Relaxed structures from a DFT study of Nb on Si's site at the Si core of the basal 30° Shockley partial in SiC (P63mc)

They can include metastable forms and reference structures, such as a clean host or a free molecule. Learned potentials proposed many of the starting structures, and made any amorphous part.

The defect in the dipole's cell (C448NbSi447, charge -1, net moment 2 μB), relaxed in r2SCAN:
896
Lattice="19.1785 -20.1684 -0.681 18.2296 20.1684 0.7312 0 0 12.3107" pbc="T T T"
Si 11.869 0.266 0.045
C 24.361 -2.809 0.136
Si 20.805 -2.201 0.121
C 15.392 -0.329 0.084
C 17.275 -17.955 0.197
Si 20.837 -17.332 0.198
C 20.888 -5.355 0.231
Si 19.099 -4.729 0.222
C 19.039 -2.834 0.151
Si 15.488 -2.218 0.19
Si 26.129 -2.157 0.153
C 15.555 -15.432 0.29
C 20.889 -15.442 0.25
Si 19.114 -14.809 0.262
C 19.141 -12.913 0.291
C 24.502 -12.927 0.311
Si 15.585 -12.288 0.327
Si 20.925 -12.29 0.29
C 15.592 -10.403 0.325
C 20.93 -10.399 0.298
Si 17.368 -9.772 0.3
Si 22.712 -9.764 0.317
C 17.359 -7.879 0.28
C 22.701 -7.864 0.306
Si 15.581 -7.261 0.296
Si 20.915 -7.244 0.275
C 15.559 -5.375 0.268
C 26.251 -5.336 0.317
Si 13.78 -4.756 0.309
Si 24.452 -4.701 0.252
C 13.739 -2.862 0.274
Si 10.25 -2.318 0.336
C 13.807 -12.901 0.367
C 10.257 -10.392 0.428
C 26.287 -10.403 0.377
Si 12.036 -9.776 0.376
Si 28.07 -9.762 0.447
C 12.032 -7.893 0.355
Si 10.253 -7.287 0.417
Si 26.272 -7.224 0.37
C 10.249 -5.414 0.42
C 30.018 -2.874 0.446
C 28.063 -7.849 0.472
Si 8.48 -4.785 0.495
Si 29.914 -4.716 0.497
C 8.488 -2.907 0.535
C 31.69 -5.367 0.597
Si 8.669 0.248 0.591
C 3.225 -2.845 0.668
Si 5.001 -2.222 0.651
Si 31.764 -2.191 0.683
C 5.077 -0.327 0.749
C 31.887 -0.298 0.849
Si 3.329 0.313 0.779
Si 35.425 0.321 0.845
C 3.429 2.203 0.875
Si 7.052 2.788 0.937
Si 30.138 0.337 0.962
C 8.849 2.115 0.988
C 30.213 2.254 1.03
Si 33.741 2.845 0.969
C 7.091 4.685 0.994
Si 5.304 5.339 0.963
Si 7.112 7.862 1.036
Si 10.698 5.299 1.12
Si 32.018 5.375 1.074
C 10.69 7.213 1.121
Si 28.483 2.956 1.151
C 28.491 4.822 1.167
Si 26.712 5.414 1.243
C 26.709 7.295 1.232
Si 12.472 7.857 1.204
Si 28.488 7.901 1.174
C 12.464 9.757 1.214
Si 24.928 10.397 1.228
C 24.93 12.279 1.223
Si 12.479 12.921 1.247
C 24.995 2.252 1.315
C 12.497 4.685 1.256
C 23.181 4.752 1.321
Si 16.078 5.35 1.326
Si 21.406 5.371 1.341
C 16.053 7.246 1.282
C 21.384 7.264 1.308
Si 17.829 7.876 1.303
Si 23.155 7.894 1.284
C 17.82 9.765 1.292
C 23.151 9.775 1.265
Si 14.251 10.39 1.261
Si 19.598 10.398 1.292
C 14.259 12.285 1.282
C 19.607 12.291 1.3
Si 17.83 12.915 1.309
Si 23.161 12.907 1.27
C 17.859 14.804 1.341
C 23.177 14.791 1.301
Si 16.086 15.439 1.341
Si 21.413 15.43 1.338
Si 25.073 0.349 1.434
C 14.34 2.19 1.42
C 19.704 2.215 1.425
Si 12.524 2.787 1.352
Si 17.918 2.837 1.424
Si 23.225 2.861 1.37
C 17.865 4.726 1.356
C 16.144 17.334 1.405
Si 17.929 17.964 1.421
C 23.335 -0.299 1.518
Si 19.804 0.319 1.53
C 18.01 19.86 1.5
C 18.055 -0.321 1.57
Si 14.451 0.299 1.598
C 19.935 -17.958 1.723
Si 18.169 -17.329 1.744
C 16.387 -2.846 1.728
C 21.707 -2.824 1.684
C 26.913 -2.824 1.722
Si 18.144 -2.21 1.68
Si 23.478 -2.187 1.67
C 12.662 -0.351 1.692
C 18.218 -15.438 1.796
Si 16.447 -14.805 1.828
Si 21.793 -14.815 1.798
C 21.819 -12.917 1.827
Si 18.251 -12.29 1.835
Si 23.606 -12.294 1.847
C 18.259 -10.401 1.838
Si 20.037 -9.768 1.834
C 14.693 -7.88 1.844
C 20.027 -7.872 1.817
Si 18.245 -7.253 1.811
Si 23.593 -7.231 1.85
C 18.22 -5.365 1.774
C 23.57 -5.337 1.804
Si 16.438 -4.739 1.788
Si 21.773 -4.718 1.764
Si 12.827 -2.234 1.805
C 16.472 -12.911 1.856
Si 12.924 -12.276 1.916
C 12.927 -10.397 1.907
C 23.607 -10.399 1.863
Si 14.702 -9.772 1.866
Si 25.391 -9.76 1.906
C 25.381 -7.854 1.908
Si 12.912 -7.267 1.882
C 12.893 -5.38 1.865
Si 11.113 -4.759 1.942
Si 27.111 -4.67 1.871
C 11.066 -2.832 1.95
Si 9.365 -9.777 1.975
C 9.363 -7.9 1.962
Si 7.59 -7.278 2.022
Si 28.96 -7.189 2.029
C 7.599 -5.402 2.045
C 28.965 -5.255 2.039
Si 5.84 -4.751 2.105
Si 7.667 -2.259 2.117
Si 32.585 -4.718 2.163
C 5.879 -2.857 2.164
C 32.642 -2.822 2.237
Nb 28.945 -2.315 2.16
Si 2.353 -2.209 2.218
C 7.829 -0.367 2.195
Si 34.438 -2.2 2.272
C 2.425 -0.313 2.296
Si 0.671 0.319 2.32
Si 6.028 0.288 2.277
C 34.532 -0.304 2.374
Si 32.767 0.329 2.417
Si 27.666 0.519 2.365
C 6.128 2.175 2.444
Si 4.346 2.82 2.43
C 29.327 -0.198 2.536
C 32.852 2.223 2.504
C 4.396 4.713 2.487
Si 9.782 2.729 2.618
Si 31.095 2.863 2.575
C 9.792 4.647 2.623
C 31.13 4.756 2.62
Si 8.001 5.311 2.557
C 8.008 7.223 2.581
Si 9.793 7.854 2.649
C 27.613 2.364 2.712
Si 29.371 5.415 2.697
C 29.377 7.296 2.705
C 9.786 9.758 2.675
Si 11.566 10.402 2.743
Si 25.855 2.913 2.825
C 25.826 4.791 2.799
Si 13.395 5.331 2.797
Si 24.056 5.394 2.844
C 13.376 7.232 2.758
C 18.722 7.255 2.849
C 24.043 7.281 2.82
Si 15.155 7.867 2.809
Si 20.495 7.883 2.845
Si 25.819 7.9 2.777
C 15.146 9.757 2.806
C 20.487 9.769 2.829
C 25.816 9.776 2.759
Si 16.927 10.395 2.828
Si 22.264 10.401 2.809
C 11.565 12.311 2.771
C 16.936 12.291 2.843
C 22.27 12.289 2.811
Si 15.156 12.917 2.831
Si 20.498 12.914 2.839
C 11.607 2.137 2.894
C 22.354 2.229 2.928
Si 15.239 2.825 2.947
Si 20.577 2.846 2.95
C 15.191 4.714 2.865
C 20.527 4.735 2.892
Si 18.746 5.36 2.888
C 15.186 14.808 2.864
C 20.521 14.801 2.871
Si 18.754 15.436 2.89
C 18.804 17.33 2.949
C 26.04 -0.246 2.984
Si 22.444 0.333 3.041
C 17.036 2.206 2.973
C 15.401 -0.333 3.128
C 20.693 -0.311 3.088
Si 17.148 0.311 3.085
C 19.039 -2.834 3.234
Si 20.803 -2.2 3.207
Si 26.171 -2.122 3.232
C 17.276 -17.955 3.275
Si 20.838 -17.333 3.274
C 20.89 -15.442 3.327
Si 19.114 -14.809 3.339
C 15.56 -5.376 3.342
C 20.888 -5.354 3.313
Si 19.099 -4.728 3.302
Si 24.461 -4.69 3.345
C 13.739 -2.867 3.33
C 24.389 -2.791 3.264
Si 15.488 -2.222 3.255
Si 11.791 0.256 3.293
C 15.556 -15.431 3.368
C 13.808 -12.9 3.445
C 19.141 -12.913 3.368
C 24.5 -12.923 3.388
Si 15.585 -12.288 3.403
Si 20.925 -12.29 3.367
C 15.592 -10.402 3.399
C 20.93 -10.399 3.376
Si 17.368 -9.772 3.377
Si 22.712 -9.764 3.395
C 12.033 -7.893 3.432
C 17.36 -7.879 3.356
C 22.7 -7.864 3.386
Si 15.581 -7.261 3.373
Si 20.915 -7.244 3.355
C 26.26 -5.316 3.427
Si 13.781 -4.758 3.382
C 10.257 -10.39 3.506
C 26.288 -10.402 3.456
Si 12.036 -9.775 3.452
Si 28.071 -9.759 3.521
C 28.064 -7.845 3.545
Si 10.253 -7.288 3.485
Si 26.275 -7.213 3.461
C 10.248 -5.417 3.491
Si 8.477 -4.791 3.584
C 8.475 -2.917 3.646
Si 10.229 -2.316 3.596
C 31.689 -5.356 3.678
Si 29.922 -4.665 3.658
C 3.226 -2.845 3.739
Si 5.003 -2.222 3.72
Si 31.799 -2.172 3.825
C 5.087 -0.326 3.792
Si 3.332 0.312 3.836
Si 8.595 0.263 3.84
C 30.082 -2.827 3.885
Si 35.43 0.322 3.924
C 3.431 2.202 3.949
C 31.896 -0.278 3.965
Si 30.136 0.386 4.043
Si 7.037 2.804 4.022
Si 33.743 2.847 4.047
Si 5.301 5.344 4.041
C 8.813 2.139 4.084
C 30.223 2.271 4.138
C 7.083 4.696 4.073
Si 7.112 7.863 4.114
C 10.218 -0.506 4.158
Si 28.479 2.924 4.231
C 28.488 4.804 4.249
Si 10.7 5.3 4.194
Si 32.02 5.377 4.152
C 10.691 7.214 4.197
C 12.503 4.689 4.327
Si 26.714 5.412 4.319
C 26.71 7.294 4.31
Si 12.473 7.857 4.28
Si 28.488 7.904 4.252
C 12.465 9.757 4.29
C 23.151 9.776 4.343
Si 14.25 10.392 4.338
Si 24.928 10.398 4.305
C 24.931 12.281 4.299
Si 12.476 12.929 4.325
Si 23.161 12.908 4.345
C 24.996 2.261 4.391
Si 12.537 2.798 4.423
Si 23.225 2.863 4.445
C 17.864 4.725 4.435
C 23.182 4.753 4.398
Si 16.076 5.349 4.404
Si 21.406 5.372 4.418
C 16.052 7.245 4.36
C 21.384 7.264 4.386
Si 17.829 7.876 4.381
Si 23.155 7.895 4.361
C 17.82 9.764 4.369
Si 19.598 10.398 4.37
C 14.257 12.289 4.359
C 19.607 12.291 4.378
Si 17.831 12.915 4.387
C 17.86 14.804 4.42
C 23.177 14.791 4.374
Si 16.087 15.44 4.42
Si 21.413 15.431 4.413
Si 25.112 0.366 4.491
C 14.356 2.192 4.492
C 19.701 2.216 4.504
Si 17.915 2.835 4.503
C 16.146 17.335 4.485
Si 17.93 17.964 4.499
C 23.354 -0.287 4.585
Si 19.794 0.32 4.61
C 18.012 19.86 4.579
C 12.846 -0.366 4.748
C 18.036 -0.319 4.651
Si 14.536 0.298 4.659
C 19.939 -17.959 4.801
Si 18.171 -17.329 4.822
Si 21.775 -4.716 4.845
C 16.376 -2.842 4.807
C 21.711 -2.82 4.768
C 27.216 -2.725 4.85
Si 18.136 -2.209 4.759
Si 23.48 -2.173 4.758
C 18.219 -15.438 4.874
Si 16.447 -14.805 4.907
Si 21.79 -14.811 4.876
C 16.471 -12.91 4.935
C 21.817 -12.914 4.905
Si 18.251 -12.29 4.912
Si 23.605 -12.294 4.926
C 18.258 -10.401 4.915
C 23.608 -10.398 4.941
Si 14.707 -9.777 4.944
Si 20.037 -9.768 4.912
C 14.704 -7.893 4.922
C 20.025 -7.873 4.895
Si 18.243 -7.252 4.889
Si 23.592 -7.231 4.928
C 12.926 -5.419 4.942
C 18.216 -5.364 4.853
C 23.569 -5.338 4.884
Si 16.432 -4.737 4.867
Si 12.871 -2.261 4.879
Si 12.925 -12.275 4.994
C 12.928 -10.395 4.985
Si 25.392 -9.76 4.986
C 9.366 -7.892 5.04
C 25.381 -7.853 4.99
Si 12.929 -7.287 4.959
Si 11.153 -4.838 5.016
Si 27.194 -4.651 4.953
C 11.166 -3.009 5.019
Si 9.366 -9.773 5.053
Si 7.589 -7.279 5.101
Si 28.963 -7.218 5.107
C 7.592 -5.406 5.125
C 28.972 -5.324 5.128
Si 5.831 -4.757 5.184
Si 32.596 -4.714 5.241
C 5.847 -2.87 5.243
Si 7.604 -2.251 5.198
C 32.694 -2.824 5.34
Si 2.36 -2.209 5.296
Si 29.071 -2.13 5.258
C 7.617 -0.357 5.295
Si 34.463 -2.198 5.364
C 2.445 -0.313 5.372
Si 0.681 0.318 5.398
Si 5.931 0.304 5.369
C 34.549 -0.302 5.456
Si 32.793 0.338 5.491
C 6.103 2.189 5.524
Si 4.335 2.832 5.51
C 29.185 -0.247 5.55
C 32.86 2.229 5.588
C 4.39 4.721 5.565
Si 8.003 5.312 5.634
Si 9.8 2.742 5.685
Si 31.106 2.878 5.658
C 9.798 4.654 5.7
C 31.134 4.765 5.703
C 8.009 7.223 5.659
Si 9.793 7.853 5.726
C 27.595 2.374 5.786
Si 29.374 5.42 5.768
C 13.374 7.231 5.836
C 29.378 7.298 5.78
C 9.787 9.758 5.751
C 25.817 9.778 5.836
Si 11.57 10.398 5.82
C 11.57 12.302 5.847
C 10.245 -0.515 5.898
Si 25.84 2.925 5.9
C 15.189 4.714 5.946
C 25.823 4.797 5.878
Si 13.393 5.328 5.878
Si 24.053 5.398 5.922
C 18.722 7.255 5.926
C 24.043 7.283 5.898
Si 15.154 7.867 5.887
Si 20.495 7.883 5.923
Si 25.819 7.902 5.854
C 15.145 9.759 5.883
C 20.488 9.77 5.907
Si 16.927 10.394 5.906
Si 22.264 10.401 5.887
C 16.936 12.29 5.92
C 22.271 12.291 5.889
Si 15.156 12.917 5.908
Si 20.499 12.915 5.917
C 15.191 14.806 5.944
C 20.524 14.802 5.949
C 25.952 -0.282 6.039
C 11.638 2.155 5.954
C 22.357 2.231 6.006
Si 15.235 2.824 6.028
Si 20.578 2.847 6.027
C 20.528 4.736 5.969
Si 18.747 5.361 5.965
Si 18.755 15.437 5.968
C 18.808 17.332 6.028
Si 22.453 0.336 6.109
Si 27.599 0.553 6.147
C 17.033 2.207 6.054
C 15.391 -0.329 6.239
C 20.7 -0.31 6.161
Si 11.868 0.266 6.2
Si 17.142 0.312 6.183
C 19.039 -2.834 6.31
C 24.429 -2.799 6.322
Si 15.486 -2.218 6.345
Si 20.804 -2.199 6.283
Si 26.217 -2.136 6.318
C 17.278 -17.954 6.356
Si 20.838 -17.332 6.353
C 15.557 -15.43 6.448
C 20.889 -15.442 6.405
Si 19.115 -14.809 6.418
C 19.141 -12.913 6.446
Si 20.925 -12.29 6.445
C 17.359 -7.879 6.435
Si 20.914 -7.245 6.432
C 15.558 -5.375 6.423
C 20.887 -5.355 6.389
Si 19.098 -4.729 6.379
Si 24.471 -4.695 6.417
C 13.738 -2.862 6.429
C 13.808 -12.898 6.524
C 24.502 -12.928 6.466
Si 15.586 -12.287 6.483
C 15.592 -10.402 6.48
C 20.93 -10.399 6.454
C 26.287 -10.406 6.533
Si 12.036 -9.775 6.532
Si 17.368 -9.772 6.455
Si 22.712 -9.763 6.472
C 12.032 -7.892 6.511
C 22.7 -7.864 6.463
Si 15.58 -7.261 6.451
Si 26.282 -7.208 6.535
C 26.278 -5.296 6.493
Si 13.779 -4.756 6.464
Si 10.25 -2.318 6.491
C 10.257 -10.391 6.584
Si 28.069 -9.766 6.6
C 28.064 -7.857 6.625
Si 10.253 -7.287 6.572
C 10.249 -5.414 6.576
Si 8.48 -4.785 6.65
Si 29.895 -4.688 6.698
C 8.487 -2.907 6.69
Si 8.668 0.248 6.746
C 31.677 -5.345 6.752
C 3.227 -2.845 6.823
C 29.952 -2.796 6.799
Si 5.002 -2.222 6.806
Si 31.77 -2.189 6.861
C 5.078 -0.327 6.904
Si 3.329 0.313 6.934
C 31.894 -0.292 7.01
Si 35.433 0.323 7.005
C 3.429 2.203 7.03
Si 30.153 0.35 7.087
C 8.849 2.115 7.143
Si 7.052 2.788 7.092
Si 33.746 2.848 7.128
C 7.091 4.685 7.149
Si 5.304 5.338 7.118
C 30.21 2.251 7.196
Si 32.021 5.379 7.234
Si 7.112 7.861 7.192
Si 28.484 2.969 7.305
C 28.493 4.828 7.323
Si 10.698 5.299 7.275
C 10.69 7.213 7.275
Si 28.489 7.902 7.33
C 12.497 4.685 7.411
Si 26.712 5.417 7.397
C 16.053 7.246 7.437
C 26.709 7.297 7.388
Si 12.473 7.856 7.358
Si 23.155 7.894 7.439
C 12.465 9.755 7.368
C 17.82 9.765 7.447
C 23.151 9.775 7.421
Si 14.249 10.393 7.415
Si 19.599 10.398 7.447
Si 24.928 10.397 7.383
C 14.255 12.293 7.437
C 24.931 12.279 7.378
Si 12.472 12.93 7.401
Si 23.161 12.907 7.425
C 24.998 2.251 7.47
Si 12.524 2.788 7.507
Si 23.224 2.863 7.525
C 17.865 4.727 7.512
C 23.182 4.752 7.477
Si 16.077 5.351 7.481
Si 21.406 5.371 7.496
C 21.385 7.264 7.464
Si 17.829 7.876 7.458
C 19.607 12.291 7.455
Si 17.831 12.915 7.464
C 17.861 14.804 7.498
C 23.178 14.791 7.456
Si 16.09 15.44 7.499
Si 21.414 15.43 7.493
Si 25.075 0.348 7.586
C 14.34 2.191 7.575
C 19.703 2.217 7.58
Si 17.917 2.838 7.579
C 16.158 17.334 7.572
Si 17.937 17.964 7.582
C 18.053 -0.321 7.725
C 23.339 -0.298 7.673
Si 19.802 0.321 7.685
C 18.015 19.86 7.659
C 21.721 -2.823 7.838
Si 18.14 -2.21 7.835
Si 23.498 -2.183 7.828
C 12.661 -0.351 7.847
Si 14.45 0.299 7.753
C 19.937 -17.958 7.88
Si 18.171 -17.328 7.901
C 18.218 -5.366 7.929
Si 16.436 -4.739 7.944
Si 21.776 -4.718 7.919
C 16.385 -2.846 7.883
C 27.204 -2.72 7.948
C 18.219 -15.438 7.953
Si 16.449 -14.804 7.985
Si 21.793 -14.815 7.953
C 16.473 -12.911 8.012
C 21.819 -12.917 7.982
Si 18.252 -12.29 7.99
Si 23.606 -12.294 8.002
C 18.258 -10.402 7.993
C 23.608 -10.399 8.017
Si 14.702 -9.771 8.022
Si 20.036 -9.769 7.989
C 14.693 -7.88 8
C 20.025 -7.874 7.972
Si 12.912 -7.267 8.037
Si 18.244 -7.253 7.966
Si 23.593 -7.231 8.004
C 12.892 -5.379 8.02
C 23.574 -5.337 7.958
Si 27.188 -4.653 8.041
Si 12.826 -2.234 7.96
Si 12.925 -12.275 8.073
C 12.927 -10.396 8.063
Si 9.365 -9.777 8.131
Si 25.392 -9.76 8.06
C 9.363 -7.9 8.117
C 25.383 -7.85 8.061
Si 11.113 -4.759 8.098
C 11.066 -2.832 8.105
Si 7.59 -7.278 8.177
Si 28.962 -7.222 8.182
C 7.6 -5.402 8.2
C 28.972 -5.321 8.198
Si 5.841 -4.751 8.261
Si 32.585 -4.718 8.318
C 5.879 -2.857 8.319
Si 7.667 -2.259 8.272
Si 29.055 -2.154 8.305
C 7.829 -0.367 8.35
C 32.647 -2.823 8.397
Si 2.357 -2.209 8.375
Si 34.444 -2.2 8.432
Si 6.028 0.287 8.433
C 2.428 -0.313 8.452
C 34.531 -0.304 8.531
Si 0.675 0.32 8.477
Si 27.635 0.548 8.509
C 29.275 -0.286 8.628
Si 32.769 0.329 8.573
C 6.128 2.175 8.6
Si 4.346 2.82 8.585
C 4.396 4.713 8.642
C 32.852 2.222 8.662
Si 31.096 2.862 8.735
Si 8.001 5.31 8.712
C 8.008 7.22 8.736
Si 9.782 2.728 8.773
C 9.792 4.646 8.778
C 31.13 4.754 8.777
Si 9.793 7.851 8.804
C 9.787 9.754 8.829
C 27.62 2.369 8.867
Si 29.372 5.415 8.856
C 13.376 7.232 8.913
C 29.378 7.295 8.862
Si 25.819 7.9 8.933
C 25.816 9.776 8.914
Si 11.569 10.396 8.897
C 11.569 12.302 8.924
C 11.607 2.136 9.05
Si 25.852 2.914 8.981
C 15.191 4.714 9.021
C 20.527 4.736 9.047
C 25.828 4.79 8.954
Si 13.395 5.331 8.953
Si 18.746 5.361 9.043
Si 24.056 5.394 9
C 18.722 7.255 9.004
C 24.044 7.281 8.976
Si 15.155 7.868 8.964
Si 20.495 7.883 9
C 15.145 9.76 8.96
C 20.488 9.769 8.985
Si 16.927 10.395 8.983
Si 22.264 10.401 8.965
C 16.935 12.291 8.998
C 22.271 12.289 8.966
Si 15.154 12.918 8.986
Si 20.499 12.914 8.995
C 15.184 14.809 9.02
C 20.523 14.8 9.027
Si 18.756 15.436 9.046
C 26.047 -0.25 9.139
C 17.036 2.207 9.128
C 22.353 2.23 9.082
Si 15.239 2.825 9.103
Si 20.576 2.847 9.105
C 18.811 17.329 9.107
C 20.692 -0.311 9.24
Si 17.147 0.311 9.24
Si 22.442 0.334 9.193
C 15.4 -0.334 9.284
C 17.276 -17.955 9.431
Si 20.839 -17.333 9.43
C 19.036 -2.834 9.384
C 24.433 -2.791 9.397
Si 15.487 -2.222 9.41
Si 20.8 -2.2 9.354
Si 26.229 -2.124 9.415
Si 11.791 0.256 9.449
C 15.557 -15.432 9.523
C 20.891 -15.442 9.483
Si 19.115 -14.809 9.495
C 19.142 -12.913 9.524
C 24.499 -12.925 9.543
Si 20.925 -12.291 9.522
C 20.93 -10.4 9.531
Si 17.368 -9.772 9.532
Si 22.711 -9.766 9.549
C 17.359 -7.88 9.511
C 22.698 -7.867 9.538
Si 15.581 -7.261 9.529
Si 20.913 -7.246 9.508
C 15.559 -5.376 9.498
C 20.885 -5.357 9.463
Si 13.78 -4.758 9.537
Si 19.097 -4.729 9.455
Si 24.471 -4.693 9.493
C 13.738 -2.867 9.486
C 13.808 -12.901 9.6
Si 15.586 -12.288 9.558
C 15.592 -10.403 9.555
C 26.286 -10.408 9.609
Si 12.036 -9.775 9.608
C 12.033 -7.893 9.588
Si 10.253 -7.288 9.64
Si 26.279 -7.214 9.61
C 10.248 -5.416 9.646
C 26.273 -5.305 9.569
C 10.257 -10.39 9.662
Si 28.068 -9.769 9.676
C 28.061 -7.863 9.699
Si 8.477 -4.791 9.739
C 31.674 -5.349 9.831
Si 29.889 -4.698 9.771
C 8.475 -2.917 9.801
C 29.934 -2.806 9.829
Si 10.229 -2.316 9.752
C 3.228 -2.845 9.896
Si 5.004 -2.222 9.876
Si 31.751 -2.19 9.94
C 5.088 -0.327 9.948
Si 3.334 0.312 9.992
Si 8.595 0.263 9.996
C 31.865 -0.294 10.101
Si 35.429 0.322 10.08
C 3.432 2.202 10.105
Si 30.103 0.351 10.183
C 8.814 2.139 10.24
Si 7.038 2.803 10.178
Si 33.743 2.846 10.203
C 7.083 4.695 10.229
Si 5.3 5.343 10.197
C 10.218 -0.507 10.314
C 30.209 2.242 10.276
Si 10.7 5.299 10.35
Si 32.021 5.376 10.308
Si 7.111 7.859 10.268
Si 28.474 2.917 10.397
C 28.487 4.798 10.406
C 10.691 7.213 10.352
Si 12.473 7.855 10.436
Si 28.488 7.903 10.408
C 12.465 9.754 10.446
C 24.996 2.26 10.544
C 12.503 4.689 10.483
Si 26.714 5.409 10.477
C 16.052 7.245 10.515
C 21.385 7.264 10.541
C 26.71 7.292 10.466
Si 17.829 7.876 10.536
Si 23.156 7.894 10.517
C 17.819 9.764 10.524
C 23.151 9.775 10.498
Si 14.249 10.392 10.493
Si 19.598 10.398 10.525
Si 24.928 10.398 10.46
C 14.255 12.292 10.515
C 19.607 12.291 10.533
C 24.931 12.28 10.455
Si 12.471 12.927 10.48
Si 17.831 12.915 10.542
Si 23.161 12.908 10.501
C 23.178 14.791 10.529
Si 25.108 0.367 10.649
C 14.356 2.192 10.647
Si 12.537 2.798 10.579
Si 23.225 2.863 10.6
C 17.864 4.725 10.59
C 23.182 4.753 10.553
Si 16.076 5.349 10.559
Si 21.406 5.371 10.574
C 17.86 14.804 10.574
Si 16.088 15.439 10.575
Si 21.415 15.431 10.569
C 16.151 17.333 10.638
C 23.351 -0.29 10.73
C 19.701 2.215 10.659
Si 17.915 2.835 10.658
Si 17.934 17.964 10.654
C 18.012 19.86 10.735
C 18.036 -0.32 10.806
Si 14.536 0.298 10.815
Si 19.794 0.319 10.763
C 21.705 -2.823 10.904
Si 18.136 -2.209 10.912
Si 23.473 -2.179 10.889
C 12.846 -0.366 10.904
C 19.939 -17.959 10.956
Si 18.17 -17.33 10.978
C 18.219 -15.439 11.03
Si 21.79 -14.812 11.032
C 20.025 -7.873 11.05
Si 18.243 -7.253 11.044
C 18.216 -5.364 11.007
C 23.566 -5.344 11.026
Si 16.432 -4.737 11.022
Si 21.772 -4.718 10.992
C 16.376 -2.842 10.962
C 27.176 -2.737 11.027
Si 12.872 -2.261 11.034
Si 16.448 -14.805 11.062
C 16.472 -12.911 11.09
C 21.817 -12.915 11.06
Si 12.925 -12.276 11.149
Si 18.251 -12.29 11.068
Si 23.605 -12.295 11.081
C 12.928 -10.396 11.14
C 18.258 -10.402 11.071
C 23.606 -10.401 11.096
Si 14.706 -9.777 11.099
Si 20.037 -9.769 11.067
Si 25.39 -9.765 11.136
C 14.704 -7.893 11.077
C 25.379 -7.861 11.134
Si 12.929 -7.287 11.115
Si 23.591 -7.235 11.077
C 12.926 -5.419 11.098
Si 27.178 -4.665 11.119
Si 9.366 -9.773 11.209
C 9.366 -7.892 11.195
Si 11.153 -4.838 11.172
C 11.166 -3.009 11.174
Si 7.589 -7.279 11.256
Si 28.959 -7.229 11.255
C 7.592 -5.406 11.28
C 28.962 -5.34 11.262
Si 5.831 -4.757 11.339
Si 32.59 -4.721 11.394
C 5.847 -2.87 11.399
Si 7.604 -2.251 11.354
Si 29.022 -2.149 11.352
C 32.668 -2.829 11.457
Si 2.36 -2.209 11.451
Si 34.448 -2.2 11.501
C 7.617 -0.357 11.451
C 2.444 -0.313 11.528
Si 5.931 0.304 11.524
C 34.535 -0.304 11.603
Si 0.68 0.318 11.553
Si 32.775 0.329 11.641
C 29.17 -0.272 11.689
C 6.104 2.189 11.68
C 32.854 2.222 11.736
Si 4.335 2.832 11.666
C 4.39 4.721 11.72
Si 9.801 2.742 11.841
Si 31.099 2.865 11.807
Si 8.003 5.312 11.789
C 8.008 7.222 11.814
C 27.591 2.354 11.943
C 9.797 4.654 11.855
C 31.131 4.757 11.85
Si 29.373 5.416 11.925
C 29.378 7.295 11.935
Si 9.793 7.852 11.882
C 9.786 9.756 11.908
C 25.823 4.793 12.034
Si 13.393 5.328 12.034
C 13.374 7.23 11.992
Si 15.154 7.866 12.042
Si 25.819 7.9 12.01
C 15.145 9.758 12.038
C 25.817 9.777 11.991
Si 11.569 10.395 11.975
Si 22.264 10.401 12.042
C 11.569 12.299 12.002
C 22.271 12.291 12.044
C 10.245 -0.515 12.054
C 11.638 2.155 12.109
Si 25.842 2.918 12.057
C 15.189 4.713 12.101
C 20.528 4.735 12.124
Si 18.747 5.36 12.12
Si 24.054 5.396 12.078
C 18.722 7.255 12.081
C 24.043 7.282 12.053
Si 20.495 7.883 12.078
C 20.488 9.77 12.062
Si 16.927 10.394 12.061
C 16.936 12.289 12.075
Si 15.156 12.915 12.064
Si 20.499 12.915 12.072
C 15.188 14.805 12.096
C 20.523 14.802 12.104
Si 18.755 15.437 12.123
C 25.934 -0.287 12.193
C 17.034 2.207 12.21
C 22.357 2.229 12.16
Si 15.235 2.824 12.184
Si 20.579 2.845 12.182
C 18.808 17.331 12.183
C 20.7 -0.312 12.314
Si 17.143 0.312 12.338
Si 22.454 0.332 12.262
Si 27.596 0.524 12.323
